First-principles data

Task: estimate the r²SCAN result for SbTa₃ (Pm3̄n).
Answer: average second-order on-site IFC of Ta atoms 217 N/m and average second-order on-site IFC of Sb atoms 198 N/m

Task: estimate the r²SCAN result for CdO₅Zn₄ (I4̄m2).
Answer: average second-order on-site IFC of Cd atoms 160 N/m, average second-order on-site IFC of Zn atoms 170 N/m and average second-order on-site IFC of O atoms 192 N/m

Task: estimate the r²SCAN result for CaNbO₄ (P1̄).
Answer: average second-order on-site IFC of Ca atoms 121 N/m, average second-order on-site IFC of Nb atoms 571 N/m and average second-order on-site IFC of O atoms 232 N/m

Q: What does r²SCAN give for RbCON₄H (P1̄)?
A: The average second-order on-site IFC of Rb atoms is 33 N/m, the average second-order on-site IFC of C atoms is 863 N/m, the average second-order on-site IFC of O atoms is 395 N/m, the average second-order on-site IFC of N atoms is 636 N/m and the average second-order on-site IFC of H atoms is 210 N/m.

Task: estimate the r²SCAN result for Tb2Ti2O5S2 (I4/mmm).
Answer: average second-order on-site IFC of Tb atoms 181 N/m, average second-order on-site IFC of Ti atoms 345 N/m, average second-order on-site IFC of O atoms 191 N/m and average second-order on-site IFC of S atoms 130 N/m

Q: What does r²SCAN+rVV10 give for Fe₅K₇S₁₀ (C2/c)?
A: The average second-order on-site IFC of K atoms is 34 N/m, the average second-order on-site IFC of Fe atoms is 170 N/m and the average second-order on-site IFC of S atoms is 111 N/m.

Task: estimate the r²SCAN result for AgIrO₆Te (P3̄1c).
Answer: average second-order on-site IFC of Ag atoms 66 N/m, average second-order on-site IFC of Ir atoms 632 N/m, average second-order on-site IFC of Te atoms 518 N/m and average second-order on-site IFC of O atoms 205 N/m

Q: What does r²SCAN give for SrNbF7 (P21/m)?
A: The average second-order on-site IFC of Sr atoms is 96 N/m, the average second-order on-site IFC of Nb atoms is 698 N/m and the average second-order on-site IFC of F atoms is 143 N/m.

Q: What does r²SCAN+U+rVV10 give for BrOV (Pmmn)?
A: The average second-order on-site IFC of V atoms is 255 N/m, the average second-order on-site IFC of O atoms is 206 N/m and the average second-order on-site IFC of Br atoms is 89 N/m.

Task: estimate the r²SCAN result for ThTc2 (P63/mmc).
Answer: average second-order on-site IFC of Th atoms 128 N/m and average second-order on-site IFC of Tc atoms 142 N/m

Task: estimate the r²SCAN result for HfZrO4 (P21/c).
Answer: average second-order on-site IFC of Hf atoms 340 N/m, average second-order on-site IFC of Zr atoms 323 N/m and average second-order on-site IFC of O atoms 204 N/m

Task: estimate the r²SCAN result for Na(C₂H₅O₂N)(NO₃) (Cc).
Answer: average second-order on-site IFC of Na atoms 42 N/m, average second-order on-site IFC of C atoms 861 N/m, average second-order on-site IFC of O atoms 387 N/m, average second-order on-site IFC of N atoms 955 N/m and average second-order on-site IFC of H atoms 244 N/m

Task: estimate the r²SCAN+U result for Y2MoO5 (Pnma).
Answer: average second-order on-site IFC of Y atoms 240 N/m, average second-order on-site IFC of Mo atoms 432 N/m and average second-order on-site IFC of O atoms 190 N/m

Q: What does r²SCAN+rVV10 give for ZnAlSbTe (R3m)?
A: The average second-order on-site IFC of Zn atoms is 84 N/m, the average second-order on-site IFC of Al atoms is 138 N/m, the average second-order on-site IFC of Sb atoms is 153 N/m and the average second-order on-site IFC of Te atoms is 120 N/m.

Task: estimate the r²SCAN+U result for Ba₃MnO₉Sb₂ (P3̄m1).
Answer: average second-order on-site IFC of Ba atoms 110 N/m, average second-order on-site IFC of Mn atoms 140 N/m, average second-order on-site IFC of Sb atoms 522 N/m and average second-order on-site IFC of O atoms 159 N/m

Q: What does r²SCAN give for AlCuSe₄Si (I4̄)?
A: The average second-order on-site IFC of Cu atoms is 61 N/m, the average second-order on-site IFC of Al atoms is 167 N/m, the average second-order on-site IFC of Si atoms is 238 N/m and the average second-order on-site IFC of Se atoms is 146 N/m.

Task: estimate the r²SCAN+rVV10 result for AsSeSi (Pnna).
Answer: average second-order on-site IFC of Si atoms 227 N/m, average second-order on-site IFC of As atoms 160 N/m and average second-order on-site IFC of Se atoms 144 N/m

Task: estimate the r²SCAN+U result for MgNiO₄Pd (Imma).
Answer: average second-order on-site IFC of Mg atoms 181 N/m, average second-order on-site IFC of Ni atoms 224 N/m, average second-order on-site IFC of Pd atoms 609 N/m and average second-order on-site IFC of O atoms 225 N/m

Task: estimate the r²SCAN+rVV10 result for CrNbSSe₄ (P2₁/m).
Answer: average second-order on-site IFC of Cr atoms 153 N/m, average second-order on-site IFC of Nb atoms 259 N/m, average second-order on-site IFC of Se atoms 126 N/m and average second-order on-site IFC of S atoms 168 N/m

Task: estimate the r²SCAN result for O₆RuSr₃ (R3̄).
Answer: average second-order on-site IFC of Sr atoms 123 N/m, average second-order on-site IFC of Ru atoms 558 N/m and average second-order on-site IFC of O atoms 149 N/m

Q: What does r²SCAN+rVV10 give for Ga₂MgSe₄ (R3̄m)?
A: The average second-order on-site IFC of Mg atoms is 93 N/m, the average second-order on-site IFC of Ga atoms is 152 N/m and the average second-order on-site IFC of Se atoms is 124 N/m.

Task: estimate the r²SCAN+rVV10 result for IrSbSe₄ (C2/m).
Answer: average second-order on-site IFC of Ir atoms 296 N/m, average second-order on-site IFC of Sb atoms 184 N/m and average second-order on-site IFC of Se atoms 141 N/m

Q: What does r²SCAN give for ZnZrF6 (R-3)?
A: The average second-order on-site IFC of Zn atoms is 176 N/m, the average second-order on-site IFC of Zr atoms is 470 N/m and the average second-order on-site IFC of F atoms is 122 N/m.

Task: estimate the r²SCAN result for LiNd2IrO6 (P21/c).
Answer: average second-order on-site IFC of Li atoms 50 N/m, average second-order on-site IFC of Nd atoms 188 N/m, average second-order on-site IFC of Ir atoms 693 N/m and average second-order on-site IFC of O atoms 184 N/m

Task: estimate the r²SCAN+rVV10 result for 3R-Cl₂Zr.
Answer: average second-order on-site IFC of Zr atoms 245 N/m and average second-order on-site IFC of Cl atoms 116 N/m

Task: estimate the r²SCAN result for H₅PdRb₃ (P4/mbm).
Answer: average second-order on-site IFC of Rb atoms 27 N/m, average second-order on-site IFC of Pd atoms 282 N/m and average second-order on-site IFC of H atoms 64 N/m

Q: What does r²SCAN give for AlF₆LiSr (LiSAF)?
A: The average second-order on-site IFC of Li atoms is 60 N/m, the average second-order on-site IFC of Sr atoms is 129 N/m, the average second-order on-site IFC of Al atoms is 403 N/m and the average second-order on-site IFC of F atoms is 132 N/m.

Task: estimate the r²SCAN+U result for MnO₈P₂Sn (P2₁/m).
Answer: average second-order on-site IFC of Mn atoms 153 N/m, average second-order on-site IFC of Sn atoms 416 N/m, average second-order on-site IFC of P atoms 999 N/m and average second-order on-site IFC of O atoms 347 N/m

Task: estimate the r²SCAN result for Sb₄Zr₅ (P6₃/mcm).
Answer: average second-order on-site IFC of Zr atoms 126 N/m and average second-order on-site IFC of Sb atoms 143 N/m

Q: What does r²SCAN+rVV10 give for Ga₂STe₂ (Cc)?
A: The average second-order on-site IFC of Ga atoms is 145 N/m, the average second-order on-site IFC of Te atoms is 118 N/m and the average second-order on-site IFC of S atoms is 132 N/m.

Task: estimate the r²SCAN result for η-Nb3Fe3N (Fd-3m).
Answer: average second-order on-site IFC of Nb atoms 205 N/m, average second-order on-site IFC of Fe atoms 172 N/m and average second-order on-site IFC of N atoms 239 N/m

Task: estimate the r²SCAN+U+rVV10 result for BrOTi (Pmmn).
Answer: average second-order on-site IFC of Ti atoms 228 N/m, average second-order on-site IFC of O atoms 190 N/m and average second-order on-site IFC of Br atoms 88 N/m